First-principles data

Crystal	Space group	Case	Theory	Remark	Result
an O vacancy with added NH near the interface of amorphous Al2O3 on β-Ga2O3(-201)	-	1.1 Å into the β-Ga2O3 from interface 1	hybrid DFT (HSE06)	one site in one model; shallow levels aren't counted; the passivant doesn't stay bonded at the defect; includes a wider rearrangement of the stack	stable defect charge with Fermi energy at the valence band top of β-Ga$_2$O$_3$ 2 e; stable charge state at E$_F$ = CBM of β-Ga$_2$O$_3$ 0.00 e
cubic zinc monoselenide	-	Rh incorporated on the Zn sublattice	r2SCAN with HSE06 band edges	less sure for a partly filled d or f shell; the host's gap may be too narrow	ε(+/0) − E$_v$ 0.52 eV; E$_c$ − ε(+/0) 1.90 eV; ε(0/−) − E$_v$ 1.92 eV; E$_c$ − ε(0/−) 0.50 eV
bare β-Si3N4(0001)	-	C atom (in C12H9Co2O6; bonded to O and Co, and to N of the surface; one of 2 alike) of reacted dicobalt hexacarbonyl tert-butylacetylene (split into C12H9Co2O6 (on N and Si) and H (on N)), coverage 0.67 per nm²	PBEsol ΔSCF on r2SCAN+rVV10 geometries	not checked against measurements; the surface is metastable, as it has a lower form; other products may be lower; less sure, as electrons probably drifted into a level that the hole pulls down	core-level C 1s binding-energy shift (relative to C bonded to O and Co in gaseous CCTBA, a mean over 6 such atoms) -0.88 eV
Co(iPr-amd)2 adsorbed on Si-terminated CoSi2(111) precovered with 4.0 I per nm²	-	1.49 nm² cell, iPr-amd: N,N'-diisopropylacetamidinate	rev-vdW-DF2	this method missed its lab check on clean surfaces; the clean surface was searched harder than the layer; it binds differently on the clean surface	coverage-induced change in adsorption energy from the clean surface (positive if weaker) 1.06 eV
4H-carborundum	-	complex of a C-on-Si antisite defect and F incorporated on the C sublattice, 4H polytype, charge 0, spin 1/2, on the hexagonal site of Si and the quasi-cubic site of C, about Cs symmetry, nucleus: F with 1 Si at 1.62 Å, part of the defect, 2.4 Å from the atom with the most spin	r2SCAN on HSE06 geometries	in a test radical the isotropic part was over 25% off the all-electron value	¹⁹F isotropic hyperfine interaction A$_{iso}$ 68.6 MHz; ¹⁹F axial hyperfine parameter (A∥ − a$_{iso}$)/2 14.7 MHz
rutile GeO2	P42/mnm	Ir on Ge's site, net spin 2 μB at charge +1 and 1 μB at charge 0	HISS	this method missed its lab check	ε(+/0) − E$_v$ 1.81 eV; E$_c$ − ε(+/0) 3.23 eV
reaction Ta(NH2)Cp(CO)3* → Ta(NH2)Cp(CO)2* + CO* on N-terminated ε-TaN(10-11)	-	-	rev-vdW-DF2	this method puts whole depositions too far uphill	ΔE$_{rxn}$ (species adsorbed separately) -1.31 eV
zircon (ZrSiO$_4$)	-	complex of Al incorporated on the Si sublattice and P incorporated on the Si sublattice, charge +1, spin 1/2, about Cs symmetry, nucleus: Si with 4 O at 1.62 to 1.63 Å, 3.54 Å from the atom with the most spin, mean of 2 alike	r2SCAN on HSE06 geometries	the isotropic part lacks core polarization	isotropic HFCC of ²⁹Si 1.82 MHz; anisotropic HF interaction constant b for ²⁹Si (defined by A∥ = a + 2b) -0.26 MHz
(100) germanium substrate, originally bare with buckled dimers in a p(2×2) pattern, that has taken up 9.4 × 10¹⁴ F atoms cm⁻²	-	recoil ejection of GeF from the surface, outward-normal kick to the whole GeF group, 2 Ge-Ge and 2 Ge-F bonds to the surface, Ge 1.73 Å below the highest atom, 1.28 nm² cell, 0 K, one trajectory, 5.927 eV recoil	r2SCAN molecular dynamics	-	local moment μ(GeF) (within atomic spheres, t = 150.38 fs) 0.16 μB; local moment μ(GeF) (within atomic spheres, t = 179.8 fs) 0.21 μB; local moment μ(GeF) (within atomic spheres, t = 212.49 fs) 0.24 μB
amorphous phase of In-Ga-Zn-O with 5:1:6 cation stoichiometry	-	O atom (of a hydroxyl; neighbours In at 2.18 Å (which has 5 O), In at 2.22 Å (6 O), In at 2.55 Å (6 O); H at 0.971 Å; 0.97 Å from the defect) at interstitial H (charge +1; as a hydroxyl; nearest metals In at 2.6 Å, In at 2.7 Å, In at 2.7 Å, Zn at 2.9 Å and Ga at 2.9 Å)	LAK on r2SCAN geometries	such values missed their lab check; a learned potential made the glass; includes a lasting rearrangement of the glass	C_Q (e²qQ/h) of ¹⁷O -6.25 MHz; asymmetry parameter η of the electric field gradient tensor 0.59
a shorted capacitor of tetragonal (P4mm) PbTiO3 (001) on SrO-ended SrRuO3(001) and under SrO-ended SrVO3(001)	-	17 cation planes thick, ending in TiO2, cubic perovskite SrRuO3 and cubic perovskite SrVO3 strained to fit the film, abrupt single-domain model, polarized away from the top interface, reached by spontaneous reversal from the opposite polarity, planes counted from the interface that the polarization points away from	r2SCAN+rVV10	not checked against measurements	mean Bader charge per cation in cation plane 13 2.31 e; mean Bader charge per cation in cation plane 14 1.44 e; mean Bader charge per cation in cation plane 15 2.31 e; mean Bader charge per cation in cation plane 16 1.43 e; mean Bader charge per cation in cation plane 17 2.28 e
a-SiO$_2$ with 1.4 free OH/nm²	-	one impact of a neutral 25 eV Kr atom, incidence along the surface normal, lateral distance 0.34 Å to the O atom 0.6 Å below the top and 1.46 Å to the Si atom 1.2 Å below the top, slab temperature 0 K, at peak projectile force	r2SCAN molecular dynamics	the total energy wasn't well conserved; one trajectory, not a mean; a learned potential made the glass	kinetic energy (KE) of the impinging particle 15.56 eV
bare WC(0001), ending in W	-	ordered monolayer of the phosphonic acid C4H11O3P (R-PO(OH)2 → RPO3H* + ½ H2, R = butyl), 3.9 molecules per nm², 2 per cell	optB88-vdW on rev-vdW-DF2 geometries	not checked against measurements; noisy by about 0.05 eV	substrate work function before coating 5.10 eV
(La, Ga) co-substituted perovskite BaTiO$_3$ (1 La on Ba sites and 1 Ga on Ti sites per 8 formula units)	-	one special quasirandom structure relaxed to zero stress, space group R3m, pseudocubic a ≤ b ≤ c	DFT (LDA)	not checked against measurements	unit cell parameter a 3.931 Å; b 3.931 Å; lattice parameter c 3.931 Å; volume per formula unit 60.73 Å^3; mean interoctahedral B–X–B bond angle 175.5 degrees; largest departure of a unit-cell angle from 90° 0.1 degrees
alpha-Al2O3	R-3c	N on O's site next to Zn on Al's site, charge 0, spin 1, about C1 symmetry, nucleus: Al with 5 O at 1.84 to 1.96 Å and 1 N at 1.94 Å, 1.94 Å from the atom with the most spin	PBEsol on HSE06 geometries	the isotropic part lacks core polarization	isotropic component of the aluminum-27 hyperfine interaction -11.6 MHz; ²⁷Al dipolar hyperfine coupling b (A$_∥$ = a$_{iso}$ + 2b) 2.08 MHz
hydrogenated amorphous silicon-carbon alloy (a-SiC:H) with 42 at.% H (model composition Si$_{40}$C$_{44}$H$_{60}$)	-	reaction Si-CH3 + H2S → Si-SH + CH4 of one molecule with one Si-CH3 bond, at one typical 1.88 Å bond of the attacked SiC4 unit, leaving-group C attached to 3 H and 1 Si, its other bonds at 106°, 108° and 120° to this one	PBE0-D3(BJ) on r2SCAN+rVV10 geometries	the same calculation in r2SCAN+rVV10 missed its lab check on reaction energies; the glass is a bond-switching model	energy change on reaction (starting from the free gas and the empty glass, by-product lost to the gas phase, negative if energetically favoured) -0.92 eV
wet-chemical oxidation of the Ge-H bond in GeH(GeH$_3$)$_2$-H (cluster model for Ge) with an aqueous Cl$_2$ solution	-	oxidation in a single elementary step, 1 molar etchant, 3 more waters included explicitly	r2SCAN-D4/SMD//B3LYP-D4	this method missed its lab check; no saddle was found, so a constrained structure stands in for it	Gibbs energy of the transition state relative to the separated reactants (Ge-Cl forms, H-O forms, Ge-H breaks, Cl-Cl breaks and H transfer, 25 °C) 33.0 kJ/mol
3-atom Sn cluster on TiN(111) capped by 1 ML F occupying the N sites of the following layer	-	lowest-energy 3D or upright configuration	r2SCAN+rVV10	an idealized termination	d$_{min}$(Sn-Sn) in the cluster 2.83 Å; shortest distance to a surface F atom 3.34 Å; total Bader charge of the cluster 0.07 e; sum of the Hirshfeld spin moments of the cluster atoms 1.9 μB; adhesion energy relative to the free cluster frozen in its supported geometry (positive = bound) 0.34 eV
wurtzite AlN	P63mc	Cl on N's site, net spin 1 μB at charge +1 and 0 μB at charge 0, in a metastable form at charge 0	hybrid DFT (HSE06)	-	ΔQ (+1/0) 1.47 amu^½ Å; maximum atomic displacement between charge states +1 and 0 0.13 Å
H$_3$PO$_4$ attack on a TaO(OH)$_2$-OTaO(OH)$_2$ cluster representing Ta$_2$O$_5$ with Ta–O bond rupture in aqueous medium	-	1 additional explicit water molecule(s), 1 M etchant, pathway starting with coordination of the new group to the metal	B3LYP-D4/C-PCM	this method missed its lab check; the metal has fewer neighbors than in many solids, so may react far more easily than its film; the metal may hold too few waters; ωB97M-V's barriers on metals are below measured ones; forms with a further bridge, which can be much lower, were left out	ΔG at 25 °C from the lower to the upper of the two points defining the ωB97M-V barrier 56.7 kJ mol⁻¹
reactant-side complex in the gas-phase protolytic ligand exchange YCl$_3$ + HN(CH$_3$)$_2$ → Y(N(CH$_3$)$_2$)Cl$_2$ + HCl	-	2S+1 = 1	ωB97X-D3(BJ)	-	H–Cl separation for the bond created by the reaction 3.64 Å; Mayer bond order (MBO) of the H–Cl bond created during the reaction 0.00
initially clean Cu$_2$O(111) with 2.4 adsorbed HBr molecules per nm²	-	reaction HBr(g) → HBr(surface, split or whole), simulation cell with a 1.24 nm² cross-section parallel to the surface	HSE06//r2SCAN+rVV10	not checked against measurements; a rebuilt layer, which a real surface needn't reach	mean energy change of the reaction on going from zero to this coverage -1.93 eV; average ΔE of reaction over the coverage range from 0.8 per nm² to the present coverage -2.05 eV
GaN(0001), with H on three in four of the top Ga atoms	-	recoil ejection of H from the surface, momentum imparted along the outward normal to the topmost atom, H, held to the surface by 1 H-Ga bond, 1.05 nm² surface cell at 0 K	DFT (r2SCAN)	not checked against measurements	vertical dissociation energy for removing a neutral hydrogen atom at fixed geometry 3.52 eV
monoclinic HfO2	P21/c	interstitial P, charge +3, no free-carrier scattering, 1e20 defects/cm³, averaged over directions	HSE06 (partly with r2SCAN force constants) + T-matrix and Boltzmann transport	the same calculation in r2SCAN missed its lab check on dopants that give free carriers; the defect's scattering is probably a little low; the host's anharmonic force constants fit less well than usual	relative lowering of the 300 K lattice thermal conductivity 26 %; Δ(1/κ) at 300 K 27 m K/kW